At the SevenNet-0 (machine-learned potential) level, Ag4CuAuIn2 (Pmm2, orthorhombic) shows a shear modulus (Hill average) of 11.86 GPa, a Young's modulus (Hill average) of 34.05 GPa, a Poisson's ratio (Hill average) of 0.436, a longitudinal speed of sound in a polycrystal of 3.159 km/s, a transverse speed of sound in a polycrystal of 1.063 km/s and an elastic Debye temperature of 136.8 K.
At the PET-OMAD-S (machine-learned potential) level, PtRh2Al3 (Cmmm) shows a shear modulus (Hill average) of 87.36 GPa, a Young's modulus (Hill average) of 227.5 GPa, a Poisson's ratio (Hill average) of 0.302, a longitudinal speed of sound in a polycrystal of 5.587 km/s, a transverse speed of sound in a polycrystal of 2.975 km/s and an elastic Debye temperature of 415.5 K.
According to PET-OMat-S+D3(BJ) (machine-learned potential), B3P2As (Imm2, orthorhombic) has a shear modulus (Hill average) of 141.4 GPa, a Young's modulus (Hill average) of 322.5 GPa, a Poisson's ratio (Hill average) of 0.140, a Vickers hardness (empirical estimate) of 21.35 GPa, a longitudinal speed of sound in a polycrystal of 9.341 km/s and a transverse speed of sound in a polycrystal of 6.041 km/s.
According to PET-OMat-S+D3(BJ) (machine-learned potential), elpasolite cesium sodium yttrium chloride has a shear modulus (Hill average) of 10.87 GPa, a Young's modulus (Hill average) of 27.66 GPa, an elastic constant C11 of 40.62 GPa, an elastic constant C12 of 10.02 GPa, an elastic constant C44 of 8.63 GPa and a Poisson's ratio (Hill average) of 0.272.
According to PET-MAD-S 1.6 (machine-learned potential), BaLaAl2Ge2 (Pmm2, orthorhombic) has a shear modulus (Hill average) of 38.01 GPa and a Young's modulus (Hill average) of 93.40 GPa.
At the PET-MAD-S 1.6 (machine-learned potential) level, LiNbP2 (R-3m) shows a shear modulus (Hill average) of 33.12 GPa, a Young's modulus (Hill average) of 85.20 GPa, an elastic constant C11 of 127.1 GPa, an elastic constant C12 of 19.66 GPa, an elastic constant C13 of 54.78 GPa and an elastic constant C33 of 85.95 GPa.
According to LDA, In3P2As (Imm2, orthorhombic) has a shear modulus (Hill average) of 32.04 GPa, a Young's modulus (Hill average) of 82.89 GPa, a Poisson's ratio (Hill average) of 0.294, a Vickers hardness (empirical estimate) of 4.838 GPa and a longitudinal speed of sound in a polycrystal of 4.606 km/s.
According to SevenNet-0 (machine-learned potential), cubic calcium ruthenium trioxide has a shear modulus (Hill average) of 40.94 GPa, a Young's modulus (Hill average) of 113.8 GPa, an elastic constant C11 of 221.9 GPa, an elastic constant C12 of 148.1 GPa, an elastic constant C44 of 43.86 GPa and a Poisson's ratio (Hill average) of 0.390.